Task: estimate the r²SCAN, for one domain at 0 K result for La3O2NSe (R3m, #160).
Answer: magnitude of the longitudinal piezoelectric coefficient d33 along c 1.5 pC/N

Q: What does r²SCAN+rVV10, for one domain at 0 K give for Ag2MgI4 (I-42m, #121)?
A: The magnitude of the longitudinal piezoelectric coefficient d33 along c is 0.0 pC/N.